First-principles data

Compound & Space group & System & Method & E_surf [J/m2] \\
\hline
GaFe8 & C2/m, #12 & (001)-oriented surface & r2SCAN & 2.19 \\
Tl9GaTi3O12 & Pm & (100) surface & r2SCAN & 0.25 \\
InW9As2 & P4/mmm, #123 & (001)-oriented surface & r2SCAN & 0.26 \\
ScLiTe2 & P3m1, #156 & (10-13)-oriented surface & r2SCAN & 0.36 \\
TaErHoB6 & P6mm, #183 & (10-12)-oriented surface & r2SCAN+rVV10 & 2.97 \\
RePt2 & P63/mmc & (10-11) surface & r2SCAN & 2.22 \\
Cd3GeAs2S2 & P-4m2, #115 & (100)-oriented surface & r2SCAN & 0.48 \\
Ruddlesden–Popper SnCs2I2Cl2 & - & (112)-oriented surface & r2SCAN+rVV10 & 0.19 \\